According to r²SCAN, a sheet of CdF2 has a computed electronic band gap of 4.6 eV.

According to r²SCAN, FePt₂Ni (Pmmm, orthorhombic) has a ΔEf of -0.3 eV per atom.

According to GGA-PBEsol, Hf₂Ti₄NiSb (Pm, monoclinic) (ε_biax = -0.8% in the (100) plane) has a computed electronic band gap of 0.0 eV.

At the HSE level, Hf₂Ti₂Cu₃ (P3m1, trigonal) shows a computed electronic band gap of 0.0 eV.

According to PET-OMat-S (machine-learned potential), CoPd2Ni6 (C2/m) has a Hill shear modulus of 79.88 GPa, a Hill-averaged Young's modulus of 209.3 GPa, an isotropic Poisson ratio (VRH) of 0.310, a longitudinal wave speed cL in a polycrystal of 5.473 km s⁻¹, a vt (polycrystal) of 2.870 km s⁻¹ and an elastic-constant Debye temperature TD of 418.9 K.

According to r²SCAN, Re2S2TeSe (Imm2) has a D(E) averaged from about 0.4 eV below to about 0.4 eV above EF of 0.140 states/eV per atom.

At the TM level, RbReO₃Cl (P2₁/m, monoclinic) shows a net magnetic moment μ of 0.1 Bohr magnetons per atom.

According to PET-OMat-S+D3(BJ) (machine-learned potential), Cd₄SeTeS₂ (Amm2, orthorhombic) has an atomic volume of 28 Å^3/atom.

According to GGA-PBEsol, SrAg₃Al₂ (P6/mmm, hexagonal) (+3% [0001] uniaxial strain) (remark: doubtful) has a total energy per atom referenced to zero strain of 6.019 meV per atom.

According to MACE-MPA-0 (machine-learned potential), Cd₂GeS₄ (I4̄2m, tetragonal) has an atomic volume of 26 Å^3/atom.

According to GGA-PBEsol, ordered SrS₀.₂₅Se₀.₇₅ (Cmmm, orthorhombic) (with the lattice vectors of Ba₄SSe₃) has an elastic-constant Debye temperature TD of 231.8 K.

At the PET-OMat-S (machine-learned potential) level, Cr₇Ge (Pm3̄, cubic) (ε_biax = -1% in the (111) plane) shows a total energy per atom referenced to zero strain of 2.643 meV per atom and an average in-plane stress (tensile positive) of -3.619 GPa.